Simulation summary

[DD-PBE0 on HSE06 geometries] cubic Y2O3 (Ia-3), Ge on Y's site next to Hf on Y's site, charge -1, spin 1/2, on the Y site with 6 O at a mean 2.28 Å and the Y site with 6 O at a mean 2.28 Å, about C1 symmetry, nucleus: Y with 6 O at 2.20 to 2.35 Å, 3.42 Å from the atom with the most spin (remark: the isotropic part lacks core polarization): ⁸⁹Y isotropic hyperfine coupling constant = -9.44 MHz, anisotropic ⁸⁹Y hyperfine parameter b (A∥ = a + 2b) = -1.65 MHz